DFT results

With BEEF-vdW, we obtain for the (11-20) face of calcium nickel oxide (CaNiO3) in R-3c (10.6 Å film) a calculated band gap of 0.00 eV.
Calculations on zinc on the aluminum site (Zn_Al) (site 1 of 4) in Co-Cu-Al compound Co5Cu2Al7 in P4/mmm (14.3% Zn) with r²SCAN yield a lattice constant a of 2.813 Å, a lattice constant c of 20.70 Å, a mean distance from the doped site to its 13 nearest neighbours of 2.631 Å and a change in volume per atom of -0.097 %.
With r²SCAN, we obtain for the (100) face of LaIrGe2Si in I4mm (4.4 Å film) a mean distance to the nearest neighbour of 2.560 Å, a distance between the film's outermost nuclei of 2.770 Å and a shortest distance between two atoms of 2.355 Å.
With rMS-RPBEl, we obtain for the (0001) face of Nb-Mo compound Nb2Mo3 in R-3m (9.2 Å film) a calculated band gap of 0.00 eV.
Calculations on the (101) face of Ag-Cu compound Ag2Cu7 in I4/mmm (10.9 Å film) with DFT-LDA (remark: doubtful: it includes the strain energy of another functional's geometry) yield a surface energy of 1.76 J/m2.
Calculations on Mn substituting for Ti (site 1 of 4) in HfTiC2 in R3m (8.33% Mn) with r²SCAN yield a density of states within about 0.4 eV of the Fermi level of 0.140 states/eV per atom, a spin polarisation near the Fermi level of 3.14 %, a net spin moment of the cell of 2.804 μB and a largest spin moment on one atom of 2.767 μB.
Calculations on Y2STe2 in R3m with MACE-MPA-0+D3(BJ) (machine-learned potential) yield a volume of 30.1 Å³/atom.
With HSE, we obtain for a neutral technetium monovacancy (V_Tc) (6-fold site) in technetium phosphide (Tc2P3) in C2/m (30-atom cell) a density of states within about 0.4 eV of the Fermi level of 0.236 states/eV per atom.
Calculations on a (100)-oriented film of magnesium hafnium titanium nitride (Mg3Hf2TiN6) (about 13 Å thick (on the ordered crystal's own axes), with Zn for the outermost Mg) with GGA-PBEsol yield an electron affinity of 3.47 eV.
Calculations on barium digermanide in P4_332 with MS0 (remark: doubtful: it includes the strain energy of another functional's geometry) yield an energy of formation of -0.54 eV/atom.
Calculations on the (010) surface of RbGeF2Cl in P21/m (15.0 Å film) with optB88-vdW (remark: doubtful: it includes the strain energy of another functional's geometry) yield a surface energy of 0.27 J/m2.
With HSE, we obtain for the (100) face of W-Ag compound W5Ag3 in Immm (8.3 Å film) a density of states within about 0.2 eV of the Fermi level of 0.600 states/eV per atom.
Calculations on the (100) face of ordered Hf0.5Ti0.5VO4 in Cmmm (9.7 Å film) with GGA-PBEsol yield a surface energy of 0.83 J/m2.
With GGA-PBEsol, we obtain for strontium on the potassium site (Sr_K) in rubidium potassium aluminum fluoride (RbKAlF5) in Pmmm (1 in 4) a substitution energy of 0.84 eV.
With GGA-PBEsol, we obtain for Hf2PdCu2 in P4/mbm a calculated band gap of 0.00 eV.
With r²SCAN, we obtain for a neutral oxygen monovacancy (v_O) (site 3 of 3) in vanadium aluminum oxide (VAl4O7) in Cmcm (24-atom cell) a net spin moment of the cell of 6 μB and a largest spin moment on one atom of 2.419 μB.
Calculations on the (11-20) face of calcium mercury oxide (CaHgO2) in P6_3/mmc (7.1 Å film) with DFT-LDA yield an electron affinity of 3.04 eV.
Calculations on a two-dimensional crystal of silver tungsten selenide (Ag2WSe4) in I-42m (1 layer) with r2SCAN+rVV10 yield a hole mass (harmonic mean over directions) of 0.466 m_e.
Calculations on the (100) face of Ti-Bi compound TiBi2 in Fddd (5.7 Å film) with GGA-PBEsol yield a work function of 4.32 eV.
Calculations on the (100) face of Pt-Pd-Ni compound PtPd3Ni4 in I4/mmm (3.8 Å film) with GGA-PBEsol yield a density of states within about 0.2 eV of the Fermi level of 1.692 states/eV per atom, a spin polarisation near the Fermi level of -67.61 % and a largest spin moment on one atom of 0.901 μB.
Calculations on platinum on the hafnium site (Pt_Hf) in delta-hafnium nitride (1 in 16) with GGA-PBEsol (remark: doubtful) yield a substitution energy of 5.41 eV.
Calculations on a neutral oxygen monovacancy (v_O) (site 4 of 4) in MgMnVP2O8F2 in P-1 (30-atom cell, from the pure elements) with HSE (remark: doubtful: it includes the strain energy of another functional's geometry) yield a defect formation energy of 4.47 eV.
Calculations on a neutral La-on-Pd antisite in La2PdCu3Al4 in P-4m2 (40-atom cell, from the pure elements) with HSE (remark: doubtful: it includes the strain energy of another functional's geometry) yield a defect formation energy of 2.76 eV.
Calculations on tin on the hafnium site (Sn_Hf) (next to 2 S and 4 Se) in a sheet of ordered Hf0.4Zr0.6S1.4Se0.6 (1 in 4) with HSE12s yield a calculated widest gap near the Fermi level of 1.328 eV and a calculated gap between filled and empty levels of 1.328 eV.
With r²SCAN, we obtain for neutral antisite germanium on the carbon sublattice (Ge_C) in Lu5Ge3C in P6_3/mcm (36-atom cell) a mean outward shift of the defect site's first shell of neighbours of 0.324 Å and a largest shift of a host atom of 0.394 Å.
Calculations on niobium on the tungsten site (Nb_W) in ordered ZrW0.5Mo1.5 in R-3m (1 in 4) with mBEEF (remark: doubtful: it includes the strain energy of another functional's geometry) yield a substitution energy of 0.13 eV.
Calculations on the (11-20) surface of UHg2 in P6/mmm (10.1 Å film) with MACE-MPA-0 (machine-learned potential) yield a surface energy of 0.71 J/m2.
Calculations on the Ba-Sr-Ca compound Ba2Sr2Ca3 in P-1 with HSE yield a calculated band gap of 0.00 eV.
Calculations on sodium thorium phosphide (Na2ThP2) in P-3m1 with r2SCANh yield a calculated widest gap near the Fermi level of 2.188 eV and a calculated gap between filled and empty levels of 2.188 eV.
Calculations on neutral antisite tungsten on the molybdenum sublattice (W_Mo) in W2MoGe2Si4 in I4mm (36-atom cell) with r2SCAN+SOC yield a density of states within about 0.4 eV of the Fermi level of 0.139 states/eV per atom.
With r²SCAN, we obtain for mercury on the indium site (Hg_In) (next to 1 As and 3 P) in In2GaP2As in Cm (1 in 12) a lattice constant a of 13.64 Å, a lattice constant b of 4.074 Å, a lattice constant c of 5.872 Å, a mean distance from the doped site to its 4 nearest neighbours of 2.565 Å and a change in volume per atom of -0.236 %.
Calculations on a neutral native bromine interstitial (Br_i) in TlCdSbBr6 in P312 (27-atom cell) with HSE yield a calculated widest gap near the Fermi level of 3.097 eV and a calculated gap between filled and empty levels of 0.000 eV.